First-principles data

V2Ti2C3N in R-3m, substitutional iron impurity at the vanadium site, 1 in 8 by r2SCAN+SOC → density of electronic states g(E) within roughly 0.4 eV on either side of the Fermi level 0.377 states/eV per atom
Ag2Cr2SbS6 in C2/m by HSE06 → total magnetic moment per atom 0.5 μB/atom
SnTiZrPb3O9 in Cm by PBE0 → calculated E_g 4.8 eV
Y6AsPSb4 in Cmmm by AM05 → calculated E_g 0.0 eV